Ge replacing P in SnBeP₂ (space group I4̄2d) was studied in r2SCAN, against HSE06's band edges, where its acceptor transition level relative to the valence band maximum equals 0.59 eV and its distance of the deepest charge transition level from the closer band edge equals 0.59 eV.
Within HSE06, Sr2CuO2Cl (space group R-3m) is found to have a computed E_g^dir of 4.28 eV and a computed band gap including spin-orbit coupling of 4.18 eV.